First-principles data

compound  space group  method  result
CrV3O10  P-4m2  r2SCAN+U+rVV10  site-projected magnetic moment of Cr 0.61 μB
CeAg2UO2Te2  No. 99  r²SCAN  site-projected magnetic moment of Ce 0.99 μB; site-projected magnetic moment of U 2.30 μB
Mn3Ru  No. 63  r²SCAN  site-projected magnetic moment of Ru 0.30 μB
6H-Ba3FeIr2O9  -  r2SCAN+U  site-projected magnetic moment of Fe 3.93 μB; site-projected magnetic moment of Ir 0.71 μB
SrEuBr4  No. 10  r2SCAN+rVV10  site-projected magnetic moment of Eu 6.90 μB
K3Y2NpTe6  No. 12  r2SCAN+rVV10  site-projected magnetic moment of Np 3.85 μB
Li2MgMnF6  No. 146  r2SCAN+U  site-projected magnetic moment of Mn 4.23 μB
FrCm2F8  No. 12  r²SCAN  magnetic moment per Cm site 6.04 μB
RuRhPt6  C2/m  r²SCAN  site-projected magnetic moment of Ru 1.11 μB; site-projected magnetic moment of Rh 0.60 μB
Mn2WGa  No. 225  r²SCAN  site-projected magnetic moment of Mn 3.26 μB; site-projected magnetic moment of W -0.92 μB; site-projected magnetic moment of Ga -0.04 μB
CsEuF3  No. 221  r²SCAN  site-projected magnetic moment of Eu 6.72 μB
CaEuCu2Sb2  No. 164  r²SCAN  site-projected magnetic moment of Eu 6.88 μB
PbEu2S3  No. 164  r2SCAN+rVV10  site-projected magnetic moment of Eu 6.79 μB
TiV2Ru  No. 216  r²SCAN  site-projected magnetic moment of Ti 0.12 μB; site-projected magnetic moment of Ru 0.19 μB
LaMgGe  No. 62  r²SCAN  site-projected magnetic moment of La 0.27 μB; site-projected magnetic moment of Mg 0.04 μB; site-projected magnetic moment of Ge -0.04 μB
Zr2Fe3Ru  P63/mmc  r²SCAN  site-projected magnetic moment of Zr -0.55 μB; site-projected magnetic moment of Fe 2.64 μB; site-projected magnetic moment of Ru 0.53 μB
Nb2Mn21B6  Fm-3m  r²SCAN  site-projected magnetic moment of Nb -0.58 μB
BaPuTiO6  P-31c  r²SCAN  site-projected magnetic moment of Pu 2.04 μB; site-projected magnetic moment of O -0.07 μB
Fe5Co6Al  No. 71  r²SCAN  site-projected magnetic moment of Al -0.09 μB
Rb3Y2US6  No. 12  r2SCAN+rVV10  site-projected magnetic moment of U 2.61 μB
BaScCo4P4  P4/mmm  r²SCAN  site-projected magnetic moment of Sc 0.07 μB; site-projected magnetic moment of Co 0.65 μB
MnZr3S6  No. 36  r²SCAN  site-projected magnetic moment of Mn 3.88 μB
CsFeInF6  C2  r2SCAN+U  site-projected magnetic moment of Fe 3.50 μB
Ba2Cu2USe5  C2/m  r2SCAN+rVV10  site-projected magnetic moment of U 2.03 μB
YScNb2Ge2  No. 99  r²SCAN  site-projected magnetic moment of Y 0.18 μB; site-projected magnetic moment of Sc 0.35 μB; site-projected magnetic moment of Nb 0.08 μB
Eu2RhTiO6  No. 12  r²SCAN  site-projected magnetic moment of Eu 6.35 μB
MgFePd14  No. 123  r²SCAN  site-projected magnetic moment of Fe 3.61 μB
GdPaTe4  No. 44  r2SCAN+rVV10  site-projected magnetic moment of Gd 7.09 μB; site-projected magnetic moment of Pa 0.93 μB
CrAl8  No. 139  r²SCAN  site-projected magnetic moment of Cr 3.01 μB
EuUBr6  No. 15  r2SCAN+rVV10  site-projected magnetic moment of U 2.16 μB
NiRuTeO6  No. 163  r2SCAN+U  site-projected magnetic moment of Ni 1.73 μB; site-projected magnetic moment of Ru -1.12 μB; site-projected magnetic moment of O -0.05 μB
EuCo2Si2  No. 139  r²SCAN  site-projected magnetic moment of Eu 6.65 μB